Simulation summary

Q: What does transition-state theory on rev-vdW-DF2//r²SCAN+rVV10 (no better than guessing on published processes) give for the initial uptake of RuO4 after the inhibitor CF3COOH (100 Pa; a layer with a one-molecule gap in each cell wherever it stays) on bare Cu(111) versus methylated amorphous SiO2 (a model of SiOCH), with 2.8 Si-CH3 and 1.4 OH per nm² (precursor at 10 Pa) (remark: this method missed its lab check on sticking probabilities; first steps on ideal surfaces, not a film's selectivity; one patch of a glass that a learned potential made; the slab may have a lower form; this approach missed its lab check on selectivity; uptake on Cu(111) is rough; uptake on SiOCH may be too low)?
A: The lg of the substrate-to-substrate uptake rate ratio, Cu(111) divided by SiOCH, T = 150 °C is 13.8, the lg of the substrate-to-substrate uptake rate ratio, Cu(111) divided by SiOCH, T = 250 °C is 11.9 and the lg of the substrate-to-substrate uptake rate ratio, Cu(111) divided by SiOCH, T = 350 °C is 10.6.